Simulation summary

1. TaNi in R-3m: DFT (r2SCAN) shear modulus G 108 GPa, E-modulus 281 GPa
2. Nb₂TiC₂ in C2/c, no. 15: DFT (r2SCAN) shear modulus G 100 GPa, E-modulus 258 GPa
3. Ti₂Tb₂O₇ in Fd3̄m, no. 227: DFT (r2SCAN) shear modulus G 111 GPa, E-modulus 283 GPa
4. PtNi₇Si₈ in P1̄, no. 2: r2SCAN+rVV10 shear modulus G 91 GPa, E-modulus 235 GPa